DFT results

Formula & Symmetry & Method & Remark & Energy of mixing from CaO2 and CaS2 in the Immm structure [meV/atom] \\
\hline
Ca$_3$S$_5$O & Imm2 & PBEsol & doubtful: the cell and its end members may not have kept one structure & -4.839 \\